Simulation summary

Compound & Space group & Method & Result \\
\hline
sodium trioxovanadate(V) & Pbcn & r²SCAN, for its lowest face & specific surface energy 0.35 J m-2; surface ionization energy 7.29 eV \\
KBa7Sc4Nb4O24(211) slab & P-43m & DFT-PBEsol & surface energy σ 1.23 J m-2 \\
ThSiS4 & I-42d & DFT-HSE06 & calculated bandgap 3.08 eV \\
Ra2ZnTeO6 & P-3m1 & DFT-r2SCAN & shear modulus G 52 GPa; tensile modulus 135 GPa \\